{"formula": "wurtzite CdSe", "sg": "P63mc", "case": "temperature: 300, grain: 20", "xc": "PBEsol", "lattice thermal conductivity in its best direction at 300 K by the Boltzmann equation in PBEsol [W/(m K)]": 6.98, "mean lattice thermal conductivity with one isotope of each element at 300 K by the Boltzmann equation in PBEsol [W/(m K)]": 6.42, "share of the heat-carrying phonons' scattering that is by four-phonon collisions at 300 K by the Boltzmann equation in PBEsol [%]": 42.7, "free path beyond which half of the heat is carried at 300 K by the Boltzmann equation in PBEsol [nm]": 112.3, "lattice thermal conductivity along a at 300 K by the Boltzmann equation in PBEsol [W/(m K)]": 5.97, "lattice thermal conductivity along b at 300 K by the Boltzmann equation in PBEsol [W/(m K)]": 5.97, "lab value": "thermal conductivity 6.2 W/(m K) (hexagonal, point group 6mm, single crystal, in the basal plane, 293 K)"}
{"formula": "Ag₂HgSiTe₄", "sg": "No. 82", "case": "temperature: 300", "xc": "PBEsol", "lattice thermal conductivity in its best direction at 300 K by the Boltzmann equation in PBEsol [W/(m K)]": 0.76, "mean lattice thermal conductivity with one isotope of each element at 300 K by the Boltzmann equation in PBEsol [W/(m K)]": 0.75, "share of the heat-carrying phonons' scattering that is by four-phonon collisions at 300 K by the Boltzmann equation in PBEsol [%]": 29.6, "free path beyond which half of the heat is carried at 300 K by the Boltzmann equation in PBEsol [nm]": 44.5, "lattice thermal conductivity along a at 300 K by the Boltzmann equation in PBEsol [W/(m K)]": 0.76, "lattice thermal conductivity along b at 300 K by the Boltzmann equation in PBEsol [W/(m K)]": 0.76}
{"formula": "ZnPdF₆", "sg": "No. 148", "case": "temperature: 300", "xc": "PBEsol", "lattice thermal conductivity in its best direction at 300 K by the Boltzmann equation in PBEsol [W/(m K)]": 7.53, "mean lattice thermal conductivity with one isotope of each element at 300 K by the Boltzmann equation in PBEsol [W/(m K)]": 6.11, "share of the heat-carrying phonons' scattering that is by four-phonon collisions at 300 K by the Boltzmann equation in PBEsol [%]": 11.0, "free path beyond which half of the heat is carried at 300 K by the Boltzmann equation in PBEsol [nm]": 22.1, "lattice thermal conductivity along a at 300 K by the Boltzmann equation in PBEsol [W/(m K)]": 5.36, "lattice thermal conductivity along b at 300 K by the Boltzmann equation in PBEsol [W/(m K)]": 5.36}
{"formula": "Ag2MgSiTeS3", "sg": "Cm", "case": "temperature: 300", "xc": "PBEsol", "lattice thermal conductivity in its best direction at 300 K by the Boltzmann equation in PBEsol [W/(m K)]": 1.01, "mean lattice thermal conductivity with one isotope of each element at 300 K by the Boltzmann equation in PBEsol [W/(m K)]": 0.70, "share of the heat-carrying phonons' scattering that is by four-phonon collisions at 300 K by the Boltzmann equation in PBEsol [%]": 34.3, "free path beyond which half of the heat is carried at 300 K by the Boltzmann equation in PBEsol [nm]": 3.5, "lattice thermal conductivity along a at 300 K by the Boltzmann equation in PBEsol [W/(m K)]": 0.56, "lattice thermal conductivity along b at 300 K by the Boltzmann equation in PBEsol [W/(m K)]": 1.01}
{"formula": "ordered Mg₀.₅Zn₀.₅O", "sg": "No. 156", "case": "temperature: 300", "xc": "PBEsol", "lattice thermal conductivity in its best direction at 300 K by the Boltzmann equation in PBEsol [W/(m K)]": 46.65, "mean lattice thermal conductivity with one isotope of each element at 300 K by the Boltzmann equation in PBEsol [W/(m K)]": 45.42, "share of the heat-carrying phonons' scattering that is by four-phonon collisions at 300 K by the Boltzmann equation in PBEsol [%]": 7.7, "free path beyond which half of the heat is carried at 300 K by the Boltzmann equation in PBEsol [nm]": 73.7, "lattice thermal conductivity along a at 300 K by the Boltzmann equation in PBEsol [W/(m K)]": 46.65, "lattice thermal conductivity along b at 300 K by the Boltzmann equation in PBEsol [W/(m K)]": 46.65}